formula; space group; method; remark; result
La2MnPt3Ge4; P-4m2, No. 115; DFT (r2SCAN); -; "log moment slope with log volume 0.45; hydrostatic bulk modulus 122 GPa"
Ca4SiP4; P42/nmc, No. 137; DFT (r2SCAN); -; volume 23.2 Å³ per atom
Pt6Zn8Ga; R-3, No. 148; DFT (r2SCAN); -; "absorption of a small sphere in water (400 to 700 nm) 22 μm²/μm³; absorption of a small sphere in water (700 to 1350 nm) 3.0 μm²/μm³"
Rb2KMoF6; Fm-3m; r2SCAN+U; -; magnetisation 0.19 T
Ca2Au7; Cmcm; DFT (r2SCAN); -; "absorption of a small sphere in water (400 to 700 nm) 26 μm²/μm³; absorption of a small sphere in water (700 to 1350 nm) 4.6 μm²/μm³"
Ir8In; I4/mmm, No. 139; DFT (r2SCAN); -; resistivity times mean free path along worst axis 10.6 ×10⁻¹⁶ Ω m²
BaCaMgBi2; Cmc21, No. 36; r2SCAN+rVV10; -; "elastic constant (C11) 76.0 GPa; elastic constant (C12) 31.1 GPa; elastic constant (C13) 18.7 GPa; elastic constant (C22) 63.4 GPa; elastic constant (C23) 12.5 GPa; elastic constant (C33) 54.2 GPa"
FeNi4Rh; P6/mmm, No. 191; DFT (r2SCAN); -; "interband ε2 (0.5 eV) 107; interband ε2 (0.75 eV) 45; interband ε2 (1 eV) 44; interband ε2 (1.25 eV) 53; interband ε2 (1.5 eV) 51; interband ε2 (2 eV) 30"
La2Pd6As; R-3m, No. 166; DFT (r2SCAN); -; mean interband ε2 from 800 to 2500 nm 23
PdPt5Cu6; P2/m; DFT (r2SCAN); -; resistivity times mean free path along worst axis 10.7 ×10⁻¹⁶ Ω m²
MnFe3B4; Pmm2, No. 25; DFT (r2SCAN); -; "log moment slope with log volume 1.40; hydrostatic bulk modulus 235 GPa"
AgMg2InSe4; Cm, No. 8; r2SCAN+rVV10; -; "field gradient Vzz (Ag) 7.30 ×10²¹ V/m²; field gradient's asymmetry (Ag) 0.61; field gradient Vzz (In) -7.76 ×10²¹ V/m²; field gradient's asymmetry (In) 0.47; quadrupole coupling size (In) 145 MHz; highest NQR line (In) 23.7 MHz"
La2Ag4In5; Immm; DFT (r2SCAN); -; "reflectance (450 nm) 53 %; reflectance (550 nm) 63 %; reflectance (633 nm) 64 %; reflectance (650 nm) 63 %"
Hf6CoZn5; Immm, No. 71; DFT (r2SCAN); -; net magnetic moment 0.00 μB per atom
TiRh2Cd; P4/mmm; DFT (r2SCAN); -; resistivity times mean free path along worst axis 115 ×10⁻¹⁶ Ω m²
Ba2CaAg2CuF14; C2/c, No. 15; DFT (r2SCAN); -; formation energy -2.67 eV per atom
Tl3Ca2SbO6; C2/m, No. 12; r2SCAN shifted to the HSE06 gap; -; "refractive index at long wavelengths 2.46; electronic permittivity 6.07; refractive index at 589 nm 2.76; birefringence at long wavelengths 0.089; birefringence at 589 nm 0.172; onset of direct absorption at 1 per μm 2.53 eV"
LaMnO4; P21/c, No. 14; r2SCAN+U; -; "mean Bader charge (La) 2.27 e; mean Bader charge (Mn) 1.98 e; mean Bader charge (O) -1.06 e"
KSb2Se4; P-1, No. 2; r2SCAN+rVV10; -; "energy above hull 0.0 meV/atom; cohesive energy 3.05 eV/atom; density 4.87 g/cm³; formation energy with spin-orbit coupling -0.570 eV/atom"
MgV2O6; P21; DFT (r2SCAN); -; "electrons per atom (filled shells, V 3d) 2.9; band centre from the valence band top (filled shells, V 3d) -4.02 eV; electrons per atom (filled shells, O 2p) 4.8; band centre from the valence band top (filled shells, O 2p) -3.05 eV"
Pd5Pt4Ga4; I4/m, No. 87; DFT (r2SCAN); -; "electrons per atom (filled shells, Pd 4d) 9.3; band centre from the Fermi level (filled shells, Pd 4d) -3.11 eV; electrons per atom (filled shells, Pt 5d) 9.0; band centre from the Fermi level (filled shells, Pt 5d) -3.28 eV; electrons per atom (filled shells, Ga 4s) 1.1; band centre from the Fermi level (filled shells, Ga 4s) -7.48 eV"
LiLaPH; P4/nmm, No. 129; DFT (r2SCAN); -; "mean Bader charge (Li) 0.85 e; mean Bader charge (La) 1.75 e; mean Bader charge (P) -1.94 e; mean Bader charge (H) -0.66 e"
Ag9Au2Sn; P4/mmm, No. 123; DFT (r2SCAN); -; states at Fermi level with spin-orbit coupling 0.28 per eV per atom
(CH3NH3)2NaRuCl6; C2/m, No. 12; r2SCAN+rVV10; -; "hole mass (along b) 6.5 m_e; hole mass (at 6° from the normal to the bc plane) 6.9 m_e; hole mass (at 6° from c) 8.0 m_e"
NpPtGa5; P4/mmm, No. 123; DFT (r2SCAN); -; "electrons per atom (filled shells, Ga 4s) 1.0; band centre from the Fermi level (filled shells, Ga 4s) -6.55 eV; electrons per atom (filled shells, Ga 4p) 1.9; band centre from the Fermi level (filled shells, Ga 4p) -3.69 eV"
TiNi2Cu2; Immm, No. 71; DFT (r2SCAN); -; "colour CIELAB (L*) 79; colour CIELAB (a*) -1; colour CIELAB (b*) -2; colour CIELAB (C*) 2"
La2Rh; Cmcm, No. 63; DFT (r2SCAN); -; "colour CIELAB (L*) 76; colour CIELAB (a*) 3; colour CIELAB (b*) 1; colour CIELAB (C*) 3"
Pt5Ge; P-1, No. 2; DFT (r2SCAN); -; "interband ε2 (3 eV) 13; interband ε2 (5 eV) 8.2"
Fe12As5; R32, No. 155; DFT (r2SCAN); -; "mean Bader basin volume (Fe) 11.3 Å³; mean Bader basin volume (As) 17.1 Å³"
C9H3DyO6; P4322, No. 95; r2SCAN+rVV10; 4f levels left out; "energy above hull 190 meV/atom; density 1.69 g/cm³"
Sc2N; P63mc, No. 186; DFT (r2SCAN); -; "absorption of a small sphere in water (400 to 700 nm) 24 μm²/μm³; absorption of a small sphere in water (700 to 1350 nm) 9.0 μm²/μm³"
C14H24O2; P21, No. 4; r2SCAN+rVV10; -; "electrons per atom (filled shells, C 2p) 3.0; band centre from the valence band top (filled shells, C 2p) -4.18 eV; electrons per atom (filled shells, H 1s) 0.7; band centre from the valence band top (filled shells, H 1s) -4.56 eV; electrons per atom (filled shells, O 2p) 4.7; band centre from the valence band top (filled shells, O 2p) -3.12 eV"